Calculated properties

compound  theory  remark  result
double perovskite Ca<sub>3</sub>WO<sub>6</sub>(001) on a cubic BaTe(100) substrate  r2SCAN+rVV10  -  interface separation energy 0.66 J/m²; shortest nearest-neighbour distance across the interface 2.53 Å; potential step due to the interface dipole -0.97 eV
rutile IrO<sub>2</sub>(100) on a delafossite PtCoO<sub>2</sub>(01-12) substrate  r2SCAN+rVV10  -  interface separation energy 2.04 J/m²; shortest nearest-neighbour distance across the interface 1.83 Å; contact potential difference V<sub>CPD</sub> 1.32 eV
chalcopyrite CuInTe<sub>2</sub>(110) on a tetragonal CuBSe<sub>2</sub>(110) substrate  r2SCAN+rVV10  -  interface separation energy 0.25 J/m²; shortest nearest-neighbour distance across the interface 3.03 Å; potential step due to the interface dipole 0.34 eV
interface between Pd(111) and Si-terminated Ti<sub>3</sub>SiC<sub>2</sub>(0001) (312 MAX structure)  r2SCAN+rVV10  this method failed its lab check  work of interfacial separation per unit area 4.85 J/m²; work of adhesion (limited to the metal's work of cohesion) 3.78 J/m²; contact angle (CA) 0 °
α-SeO<sub>2</sub>(100) on a trigonal GaPO<sub>4</sub>(0001) substrate  r2SCAN+rVV10  -  interface separation energy 0.86 J/m²; shortest nearest-neighbour distance across the interface 1.88 Å; potential step due to the interface dipole -2.55 eV
marcasite-type CuSe<sub>2</sub>(010) on an orthorhombic Rb<sub>2</sub>ZnCl<sub>4</sub>(010) substrate  r2SCAN+rVV10  this method failed a lab check: work of separation  interface separation energy 0.27 J/m²
cubic CdTe(111)B on a hexagonal MoTe<sub>2</sub>(0001) substrate  r2SCAN+rVV10  -  interface separation energy 0.35 J/m²; shortest nearest-neighbour distance across the interface 2.85 Å; potential step due to the interface dipole 0.46 eV
interface between V(110) and YOF(0001) (rhombohedral oxyfluoride structure)  r2SCAN+rVV10  this method failed a lab check: a work of adhesion's change between two substrates  work of interfacial separation per unit area 0.70 J/m²; work of adhesion (limited to the metal's work of cohesion) 0.70 J/m²; contact angle (CA) 139 °